| crystal | space group | functional | result | measured |
|---|---|---|---|---|
| orthorhombic SbTeY | Pnma, orthorhombic | r²SCAN+rVV10 shifted to the HSE06 gap | long-wavelength index of refraction 4.20; high-frequency relative permittivity 17.6; RI at 589 nm 4.59; birefringence in the long-wavelength limit 0.862; birefringence Δn at 589 nm 1.239; direct absorption edge (α = 1 μm⁻¹) 1.02 eV | - |
| fcc Ar | Fm-3m, cubic | r²SCAN+rVV10 shifted to the HSE06 gap | long-wavelength index of refraction 1.36; high-frequency relative permittivity 1.86; RI at 589 nm 1.37; V<sub>d</sub> 100; direct absorption edge (α = 1 μm⁻¹) 10.41 eV; calculated excess of the optical onset over the energy gap 0.00 eV | refractive index 1.29 (solid, 20 K), electronic permittivity 1.67 (solid) |
| rhombohedral Al<sub>2</sub>MgO<sub>4</sub> | R3m, rhombohedral | r²SCAN shifted to the HSE06 gap | long-wavelength index of refraction 1.67; high-frequency relative permittivity 2.78; RI at 589 nm 1.68; birefringence in the long-wavelength limit 0.000; birefringence Δn at 589 nm 0.000; V<sub>d</sub> 78 | Al2MgO4 (Fd-3m): electronic permittivity 3 (square of refractive index); Al2MgO4 (cubic spinel, Fd-3m): refractive index 1.72 (ceramic) |
| CsRb2AlBi2 | Ibam | r²SCAN+rVV10 shifted to the HSE06 gap | long-wavelength index of refraction 2.91; high-frequency relative permittivity 8.48; RI at 589 nm 3.19; birefringence in the long-wavelength limit 0.167; birefringence Δn at 589 nm 0.527; direct absorption edge (α = 1 μm⁻¹) 0.92 eV | - |
| TlCuSbBr6 | C2 | r²SCAN+rVV10 shifted to the HSE06 gap | long-wavelength index of refraction 2.34; high-frequency relative permittivity 5.49; RI at 589 nm 2.31; birefringence in the long-wavelength limit 0.232; birefringence Δn at 589 nm 0.667; direct absorption edge (α = 1 μm⁻¹) 1.36 eV | - |
| Sr8Bi4OF2 | I4/mmm | r²SCAN+rVV10 shifted to the HSE06 gap | long-wavelength index of refraction 2.78; high-frequency relative permittivity 7.74; RI at 589 nm 3.34; birefringence in the long-wavelength limit 0.106; birefringence Δn at 589 nm 0.155; direct absorption edge (α = 1 μm⁻¹) 1.58 eV | - |
| La2Sn2O7 | Fd-3m | r²SCAN shifted to the HSE06 gap | long-wavelength index of refraction 1.98; high-frequency relative permittivity 3.92; RI at 589 nm 2.02; V<sub>d</sub> 38; direct absorption edge (α = 1 μm⁻¹) 4.90 eV; calculated excess of the optical onset over the energy gap 0.49 eV | - |
| monoclinic BiCl<sub>6</sub>Mn | C2, monoclinic | r²SCAN+U+rVV10 shifted to the HSE06 gap | long-wavelength index of refraction 2.07; high-frequency relative permittivity 4.29; RI at 589 nm 2.04; birefringence in the long-wavelength limit 0.159; birefringence Δn at 589 nm 0.312; direct absorption edge (α = 1 μm⁻¹) 1.72 eV | - |
| trigonal Cl<sub>9</sub>HgK<sub>3</sub>Mn<sub>2</sub> | P-3m1, trigonal | r²SCAN+U+rVV10 shifted to the HSE06 gap | long-wavelength index of refraction 1.81; high-frequency relative permittivity 3.27; RI at 589 nm 1.87; birefringence in the long-wavelength limit 0.005; birefringence Δn at 589 nm 0.015; V<sub>d</sub> 16 | - |
| orthorhombic AsBiO<sub>4</sub> | Cmcm, orthorhombic | r²SCAN shifted to the HSE06 gap | long-wavelength index of refraction 2.01; high-frequency relative permittivity 4.06; RI at 589 nm 2.07; birefringence in the long-wavelength limit 0.061; birefringence Δn at 589 nm 0.062; V<sub>d</sub> 28 | AsBiO4 (β, I41/a): refractive index 2.2 (at 589 nm, only one index listed) |
| rhombohedral Br<sub>8</sub>K<sub>3</sub>Tl<sub>5</sub> | R-3m, rhombohedral | r²SCAN+rVV10 shifted to the HSE06 gap | long-wavelength index of refraction 1.98; high-frequency relative permittivity 3.91; RI at 589 nm 2.06; birefringence in the long-wavelength limit 0.007; birefringence Δn at 589 nm 0.008; V<sub>d</sub> 16 | - |
| monoclinic CoFeO<sub>5</sub>Y | P2<sub>1</sub>/c, monoclinic | r²SCAN+U shifted to the HSE06 gap | long-wavelength index of refraction 2.50; high-frequency relative permittivity 6.26; RI at 589 nm 2.99; birefringence in the long-wavelength limit 0.310; birefringence Δn at 589 nm 0.894; direct absorption edge (α = 1 μm⁻¹) 2.12 eV | - |
| triclinic C<sub>14</sub>H<sub>8</sub>Ag<sub>2</sub>N<sub>8</sub> | P-1, triclinic | r²SCAN+rVV10 shifted to the HSE06 gap | long-wavelength index of refraction 1.91; high-frequency relative permittivity 3.66; RI at 589 nm 1.98; birefringence in the long-wavelength limit 0.613; birefringence Δn at 589 nm 0.689; V<sub>d</sub> 18 | - |
| rhombohedral Ca<sub>2</sub>Hf<sub>7</sub>O<sub>16</sub> | R-3, rhombohedral | r²SCAN shifted to the HSE06 gap | long-wavelength index of refraction 2.01; high-frequency relative permittivity 4.02; RI at 589 nm 2.04; birefringence in the long-wavelength limit 0.026; birefringence Δn at 589 nm 0.028; V<sub>d</sub> 48 | - |
| orthorhombic Al<sub>2</sub>Ca<sub>5</sub>N<sub>8</sub>Si<sub>2</sub> | Pbcn, orthorhombic | r²SCAN shifted to the HSE06 gap | long-wavelength index of refraction 2.12; high-frequency relative permittivity 4.50; RI at 589 nm 2.18; birefringence in the long-wavelength limit 0.028; birefringence Δn at 589 nm 0.038; V<sub>d</sub> 25 | - |
| triclinic BiO<sub>5</sub>Ru | P1, triclinic | r²SCAN+rVV10 shifted to the HSE06 gap | long-wavelength index of refraction 3.27; high-frequency relative permittivity 10.7; RI at 589 nm 2.96; birefringence in the long-wavelength limit 1.921; birefringence Δn at 589 nm 0.957; direct absorption edge (α = 1 μm⁻¹) 1.28 eV | - |